Calculated properties

ordered Ge0.25Si0.75O2 (C2), -1% biaxial strain in the (001) plane
functional: rigid-ion Morse (force field)
energy relative to the unstrained cell: 0.408 meV/atom
mean in-plane stress, positive in tension: -0.466 GPa

Zr4O7Te (Pmm2), +2.4% uniaxial strain along [010], other dimensions held
functional: GGA-PBEsol
energy relative to the unstrained cell: 5.737 meV/atom
uniaxial stress, positive in tension: 5.291 GPa

Ir2Pd intermetallic (I4/mmm), -4.5% uniaxial strain along [001], other dimensions held
functional: PET-MAD-S 1.6 (machine-learned potential)
energy relative to the unstrained cell: 37.95 meV/atom
uniaxial stress, positive in tension: -19.70 GPa

cesium copper indium bromide Cs2CuInBr6 (I4/mmm), +1.5% biaxial strain in the (110) plane, other dimensions held
functional: PET-OMat-S (machine-learned potential)
energy relative to the unstrained cell: 1.410 meV/atom
mean in-plane stress, positive in tension: 0.407 GPa